Calculations on the (0001) surface of alpha-quartz SiO2 in P3221 (5.5 Å film) with DFT-HSE06 yield an ionization energy of 9.55 eV. Measurements on SiO2 (amorphous) find an ionisation energy of 9.4 eV.
Calculations on a two-dimensional crystal of GeBi2Te4 with HSE06@PBE (remark: doubtful) yield an ionization energy of 5.36 eV.
Calculations on the (001) face of yttrium orthoniobate in P2/c (13.1-Å-thick slab) with DFT-PBE (remark: doubtful: it includes the strain energy of another functional's geometry) yield a surface energy of 0.86 J/m².
Calculations on neutral Mg_Ge in Mg2GeSiO6 in R3 (40 atoms per supercell) with DFT-PBE yield a mean outward shift of the defect site's first shell of neighbours of 0.122 Å and a largest shift of a host atom of 0.171 Å.
Calculations on Ga6AsN5 in P31m with DFT-PBEsol yield a hole mass (harmonic mean over directions) of 0.341 m_e and an energy of mixing from GaN and GaAs in the P63mc structure of 143.2 meV/atom.
Calculations on a two-dimensional crystal of ordered GaSe0.5S0.5 with DFT-PBEsol (remark: doubtful) yield an ionization energy of 5.59 eV.
Calculations on the (001) face of ordered K0.8Na0.2Cl in I4/m (12.3-Å-thick slab) with MACE-MPA-0 (machine-learned potential) yield a surface energy of 0.13 J/m².
Calculations on a two-dimensional crystal of NbSSe in P3m1 (2 layers thick) with PBE+D3(BJ) yield a mean distance to the nearest neighbour of 2.513 Å, a height between the outermost atoms of 9.179 Å and a mean spacing of the layers of 5.935 Å.
With DFT-PBEsol, we obtain for the (11-20) surface of PbSiC2 in R3m (6.8 Å film) an ionization energy of 3.79 eV.
With DFT-PBEsol, we obtain for F_O (site 2 of 4) in BaSr2Hf3O9 in P4/mmm (1/18 substitution) a lattice constant a of 4.114 Å, a lattice constant c of 12.43 Å, a mean distance from the doped site to its 2 nearest neighbours of 2.239 Å and a change in volume per atom of 0.657 %.
With PBE+D3(BJ), we obtain for neutral S_Se (site 1 of 3) in In2Ga2SSe3 in P3m1 (32-atom simulation cell, -0.5% equibiaxial strain parallel to (0001)) a mean outward shift of the defect site's first shell of neighbours of -0.019 Å and a largest shift of a host atom of 0.021 Å.
With DFT-PBEsol, we obtain for Pd substituting for Ag in Ta6AuAg in Pm-3 (1 in 4) (remark: doubtful) a density of states within about 0.4 eV of the Fermi level of 1.061 states/eV per atom.
With DFT-PBE, we obtain for a neutral Ca vacancy in Ca2Ge in I4/mmm (under +1.5% of biaxial strain in the (001) plane, 24-atom cell, Ca-rich) a formation energy of 2.69 eV.
Calculations on a slab cut parallel to the (100) plane of TaW (approximately 8 Å thick, with Ti on the outermost Ta sites) with AM05 yield a calculated band gap of 0.00 eV.
Calculations on TiWMoNi in F-43m with DFT-PBE yield a lattice constant a of 6.183 Å, a density of 10.86 g/cm³, a mean distance to the nearest neighbour of 2.677 Å and a shortest distance between two atoms of 2.677 Å.
With PET-MAD-S 1.6 (machine-learned potential), we obtain for the (010) face of ordered WSi0.5Ge1.5 in Amm2 (9.4-Å-thick slab) a surface energy of 1.63 J/m².